* cubic PdSe$_2$ (space group Pa-3), pressurized to 16 GPa: vdW-DF calculated band gap 0.0 eV; vs experiment: PdSe2 (Pbca) at ambient pressure: band gap 0.4 eV (thermal gap)